Simulation summary

the reaction Al(CH3CH(CH2)CH3)2(CH3)* → Al(CH3CH(CH2)CH3)2* + CH3* on Al-terminated Al3Ti(110); harmonic transition-state theory on rev-vdW-DF2 (remark: this method missed its lab check on barriers; no saddle, as the path falls straight to the products; further bonds break past the saddle); log10 of the forward rate constant in s⁻¹ (200 °C): 12.4; log10 of the forward rate constant in s⁻¹ (300 °C): 12.4; log10 of the forward rate constant in s⁻¹ (400 °C): 12.4; log10 of the backward rate constant in s⁻¹ (300 °C, per site at unit coverages): 8.6; log10 of the reaction probability per collision from the gas (300 °C): 0.0
the reaction CH3C(O)O* + O* → CH2C(O)O* + OH* on Cu(111); harmonic transition-state theory on RPBE//rev-vdW-DF2 (remark: no saddle was found on the path); log10 of the forward rate constant in s⁻¹ (200 °C, per site at unit coverages): -0.4; log10 of the forward rate constant in s⁻¹ (300 °C, per site at unit coverages): 2.0; log10 of the forward rate constant in s⁻¹ (400 °C, per site at unit coverages): 3.8; log10 of the backward rate constant in s⁻¹ (300 °C, per site at unit coverages): 12.2
the reaction Ir(CH2CHCH2)3* → Ir(CH2CHCH2)2(CH2CHCH)* + H* on Ir(211); harmonic transition-state theory on rev-vdW-DF2 (remark: this method missed its lab check on barriers); log10 of the forward rate constant in s⁻¹ (200 °C): 12.4; log10 of the forward rate constant in s⁻¹ (300 °C): 12.5; log10 of the forward rate constant in s⁻¹ (400 °C): 12.7; log10 of the backward rate constant in s⁻¹ (300 °C, per site at unit coverages): 4.3; log10 of the reaction probability per collision from the gas (300 °C): 0.0
scission of surface-bound Mo(CH3)I3 into surface-bound MoI3 and CH3 on Mo(110); harmonic transition-state theory on rev-vdW-DF2 (remark: this method missed its lab check on barriers; DFT didn't follow the whole path; the saddle is mainly another motion than the bond's breaking; further bonds break past the saddle); log10 of the forward rate constant in s⁻¹ (200 °C): 6.6; log10 of the forward rate constant in s⁻¹ (300 °C): 7.6; log10 of the forward rate constant in s⁻¹ (400 °C): 8.3
the reaction Ni(CO)3* → Ni(CO)2* + CO* on Ni-terminated δ-Ni2Si(100) (axes b < a < c); harmonic transition-state theory on optB88-vdW//rev-vdW-DF2 (remark: the same calculation in rev-vdW-DF2 missed its lab check on barriers); log10 of the forward rate constant in s⁻¹ (200 °C): 9.6; log10 of the forward rate constant in s⁻¹ (300 °C): 10.2; log10 of the forward rate constant in s⁻¹ (400 °C): 10.7; log10 of the backward rate constant in s⁻¹ (300 °C, per site at unit coverages): 8.4
surface reaction CH2C(CH2)CHO_ads → CH2C(CH2)CO_ads + H_ads on single-crystal Ru(10-11); harmonic transition-state theory on optB88-vdW//rev-vdW-DF2 (remark: the same calculation in rev-vdW-DF2 missed its lab check on barriers); log10 of the forward rate constant in s⁻¹ (200 °C): 8.3; log10 of the forward rate constant in s⁻¹ (300 °C): 9.2; log10 of the forward rate constant in s⁻¹ (400 °C): 9.8; log10 of the backward rate constant in s⁻¹ (300 °C, per site at unit coverages): 7.4
Langmuir-Hinshelwood step hfac* + HCOOH* → Hhfac* + HCOO* on Rh(111), Hhfac: hexafluoroacetylacetone (enol), hfac: hexafluoroacetylacetonate; harmonic transition-state theory on optB88-vdW//rev-vdW-DF2 (remark: the same calculation in rev-vdW-DF2 missed its lab check on barriers; a lower minimum lies just before the saddle); log10 of the forward rate constant in s⁻¹ (200 °C, per site at unit coverages): 13.0; log10 of the forward rate constant in s⁻¹ (300 °C, per site at unit coverages): 13.1; log10 of the forward rate constant in s⁻¹ (400 °C, per site at unit coverages): 13.0
dissociation step CHC(ad) → CH(ad) + C(ad) on β-Mo2N(001) with mixed Mo/N termination; harmonic transition-state theory on r2SCAN+rVV10//rev-vdW-DF2 (remark: the same calculation in rev-vdW-DF2 missed its lab check on barriers; the saddle has no imaginary mode on a rigid slab; a much lower path may exist); log10 of the forward rate constant in s⁻¹ (200 °C): -4.9; log10 of the forward rate constant in s⁻¹ (300 °C): -1.8; log10 of the forward rate constant in s⁻¹ (400 °C): 0.3; log10 of the backward rate constant in s⁻¹ (300 °C, per site at unit coverages): -12.3
reaction Ti(N(CH3)2)4* → Ti(N(CH3)2)3* + N(CH3)2* on Al-terminated γ-TiAl(110); harmonic transition-state theory on optB88-vdW//rev-vdW-DF2 (remark: the same calculation in rev-vdW-DF2 missed its lab check on barriers); log10 of the forward rate constant in s⁻¹ (200 °C): 10.9; log10 of the forward rate constant in s⁻¹ (300 °C): 11.0; log10 of the forward rate constant in s⁻¹ (400 °C): 11.2; log10 of the backward rate constant in s⁻¹ (300 °C, per site at unit coverages): 0.6; log10 of the reaction probability per collision from the gas (300 °C): 0.0
step in which adsorbed Al(C2H5)3Cl and adsorbed Rh(CO)2 react to give adsorbed Al(C2H5)2Cl and adsorbed Rh(C2H5)(CO)2 on Al/Rh-terminated RhAl(110); harmonic transition-state theory on RPBE//rev-vdW-DF2 (remark: only an estimate, as no saddle converged); log10 of the forward rate constant in s⁻¹ (200 °C, per site at unit coverages): 6.9; log10 of the forward rate constant in s⁻¹ (300 °C, per site at unit coverages): 7.9; log10 of the forward rate constant in s⁻¹ (400 °C, per site at unit coverages): 8.6; log10 of the backward rate constant in s⁻¹ (300 °C, per site at unit coverages): 5.6
H loss from Ta(NH)Br3* to give TaNBr3* and H* on the N-terminated (10-11) facet of epsilon-TaN; harmonic transition-state theory on r2SCAN+rVV10//rev-vdW-DF2 (remark: the same calculation in rev-vdW-DF2 missed its lab check on barriers); log10 of the forward rate constant in s⁻¹ (200 °C): 8.2; log10 of the forward rate constant in s⁻¹ (300 °C): 9.1; log10 of the forward rate constant in s⁻¹ (400 °C): 9.7; log10 of the backward rate constant in s⁻¹ (300 °C, per site at unit coverages): -2.3
dissociation of adsorbed CH3CHO into CH3CO* and H* on Al-terminated RuAl(100); harmonic transition-state theory on r2SCAN+rVV10//rev-vdW-DF2 (remark: the same calculation in rev-vdW-DF2 missed its lab check on barriers); log10 of the forward rate constant in s⁻¹ (200 °C): 6.4; log10 of the forward rate constant in s⁻¹ (300 °C): 7.6; log10 of the forward rate constant in s⁻¹ (400 °C): 8.4; log10 of the backward rate constant in s⁻¹ (300 °C, per site at unit coverages): 9.7; log10 of the reaction probability per collision from the gas (300 °C): 0.0
the reaction C2* → 2 C* on Sc/Si-terminated ScSi(010) (axes c < a < b); harmonic transition-state theory on RPBE//rev-vdW-DF2; log10 of the forward rate constant in s⁻¹ (200 °C): -13.9; log10 of the forward rate constant in s⁻¹ (300 °C): -9.2; log10 of the forward rate constant in s⁻¹ (400 °C): -5.9; log10 of the backward rate constant in s⁻¹ (300 °C, per site at unit coverages): 5.1
H2O2* → 2 OH* on Ni(111); harmonic transition-state theory on RPBE//rev-vdW-DF2 (remark: the saddle is mainly another motion than the bond's breaking); log10 of the forward rate constant in s⁻¹ (200 °C): 12.0; log10 of the forward rate constant in s⁻¹ (300 °C): 12.2; log10 of the forward rate constant in s⁻¹ (400 °C): 12.3; log10 of the backward rate constant in s⁻¹ (300 °C, per site at unit coverages): -13.6; log10 of the reaction probability per collision from the gas (300 °C): -3.1
chlorine transfer from adsorbed MoOCl to the Si-terminated (10-11) surface of hexagonal MoSi2 to form adsorbed MoO; harmonic transition-state theory on rev-vdW-DF2 (remark: this method missed its lab check on barriers); log10 of the forward rate constant in s⁻¹ (200 °C): 3.0; log10 of the forward rate constant in s⁻¹ (300 °C): 4.7; log10 of the forward rate constant in s⁻¹ (400 °C): 5.9; log10 of the backward rate constant in s⁻¹ (300 °C, per site at unit coverages): 7.3
splitting of CH3C(CH2)NCCH2* into CH3C(CH2)N* and CH2C* on the NiSi2(111) surface with silicon as the outermost layer; harmonic transition-state theory on rev-vdW-DF2 (remark: this method missed its lab check on barriers); log10 of the forward rate constant in s⁻¹ (200 °C): 1.3; log10 of the forward rate constant in s⁻¹ (300 °C): 3.3; log10 of the forward rate constant in s⁻¹ (400 °C): 4.7; log10 of the backward rate constant in s⁻¹ (300 °C, per site at unit coverages): 5.3; log10 of the reaction probability per collision from the gas (300 °C): 0.0
bond-breaking step that turns adsorbed AlClI into adsorbed AlCl plus iodine adatom on Al/Co-terminated CoAl(110); harmonic transition-state theory on RPBE//rev-vdW-DF2 (remark: a bond is so stretched that an adsorbate may be little more than its pieces); log10 of the forward rate constant in s⁻¹ (200 °C): 11.0; log10 of the forward rate constant in s⁻¹ (300 °C): 11.3; log10 of the forward rate constant in s⁻¹ (400 °C): 11.5
dissociation of adsorbed TaHCl4 into TaCl4* and H* on Al-terminated Al3Ta(110); harmonic transition-state theory on optB88-vdW//rev-vdW-DF2 (remark: the same calculation in rev-vdW-DF2 missed its lab check on barriers); log10 of the forward rate constant in s⁻¹ (200 °C): 9.5; log10 of the forward rate constant in s⁻¹ (300 °C): 10.1; log10 of the forward rate constant in s⁻¹ (400 °C): 10.5
CNH* -> NH* + C* at the Si-terminated tetragonal WSi2 (112) surface; harmonic transition-state theory on r2SCAN+rVV10//rev-vdW-DF2 (remark: the same calculation in rev-vdW-DF2 missed its lab check on barriers; the surface itself rearranges; the barrier may be too low, as DFT didn't follow the whole path); log10 of the forward rate constant in s⁻¹ (200 °C): 3.8; log10 of the forward rate constant in s⁻¹ (300 °C): 5.5; log10 of the forward rate constant in s⁻¹ (400 °C): 6.7; log10 of the backward rate constant in s⁻¹ (300 °C, per site at unit coverages): 2.8
reaction Ni(Me-amd)2* → Ni(CH3NC(CH3)NCH2)(Me-amd)* + H* on Al/Ni-terminated NiAl(110), Me-amd: N,N'-dimethylacetamidinate; harmonic transition-state theory on RPBE//rev-vdW-DF2; log10 of the forward rate constant in s⁻¹ (200 °C): -2.7; log10 of the forward rate constant in s⁻¹ (300 °C): -0.1; log10 of the forward rate constant in s⁻¹ (400 °C): 1.7; log10 of the backward rate constant in s⁻¹ (300 °C, per site at unit coverages): 7.5; log10 of the reaction probability per collision from the gas (300 °C): -13.7
dissociation of adsorbed HN(CH3)2 into N(CH3)2* and H* on Si-terminated Mo5Si3(110); harmonic transition-state theory on r2SCAN+rVV10//rev-vdW-DF2 (remark: the same calculation in rev-vdW-DF2 missed its lab check on barriers); log10 of the forward rate constant in s⁻¹ (200 °C): 6.1; log10 of the forward rate constant in s⁻¹ (300 °C): 7.3; log10 of the forward rate constant in s⁻¹ (400 °C): 8.3; log10 of the backward rate constant in s⁻¹ (300 °C, per site at unit coverages): -0.3; log10 of the reaction probability per collision from the gas (300 °C): -0.5
the reaction SiHF* → SiH* + F* on Si-terminated C54-TiSi2(111) precovered with 17.6 Si per nm², 1.36 nm² cell; harmonic transition-state theory on rev-vdW-DF2 (remark: this method missed its lab check on clean surfaces' barriers; the surface itself rearranges; the layer rearranges into a lower form than its reference; the layer has a lower arrangement that the search missed; the search may have missed a lower arrangement of the layer); log10 of the forward rate constant in s⁻¹ (200 °C): -0.5; log10 of the forward rate constant in s⁻¹ (300 °C): 1.8; log10 of the forward rate constant in s⁻¹ (400 °C): 3.5
reaction CCCCC* → CCCC* + C* on Al-terminated θ-CuAl2(001); harmonic transition-state theory on rev-vdW-DF2 (remark: this method missed its lab check on barriers; the surface itself rearranges); log10 of the forward rate constant in s⁻¹ (200 °C): -6.6; log10 of the forward rate constant in s⁻¹ (300 °C): -3.3; log10 of the forward rate constant in s⁻¹ (400 °C): -0.9; log10 of the backward rate constant in s⁻¹ (300 °C, per site at unit coverages): 1.5
SiHN(CH3)2 dissociation into N(CH3)2 and SiH on the Si-terminated (011) surface of PtSi (lattice axes b < a < c); harmonic transition-state theory on r2SCAN+rVV10//rev-vdW-DF2 (remark: the same calculation in rev-vdW-DF2 missed its lab check on barriers); log10 of the forward rate constant in s⁻¹ (200 °C): 6.2; log10 of the forward rate constant in s⁻¹ (300 °C): 7.5; log10 of the forward rate constant in s⁻¹ (400 °C): 8.3; log10 of the backward rate constant in s⁻¹ (300 °C, per site at unit coverages): 7.1